First-principles data

transition-state theory on optB88-vdW//r²SCAN+rVV10 predicts that the reaction Ru(tmm)(CO)3 → Ru(tmm)(CO)2* + CO (Ru(tmm)(CO)3 = tricarbonyl(trimethylenemethane)ruthenium) on a-SiO2 surface terminated by 4.1 Si-CH3 nm⁻² (1.45 nm² supercell, gas pressure 10 Pa) (remark: r2SCAN+rVV10 missed its lab check on sticking probabilities; may include the release of crowding strain; one patch of a glass that a learned potential made; the saddle may be that of another motion; the slab may have a lower form) has an Arrhenius Ea of the reaction from the adsorbed state at 250 °C of 1.74 eV, a log10 of the first-order rate constant for reaction of the adsorbed species, in s⁻¹, at 250 °C of -1.9, a log10 of the reverse rate constant in s⁻¹ at 250 °C of 9.3 and a log10 of the reactive sticking coefficient at 250 °C of -12.9.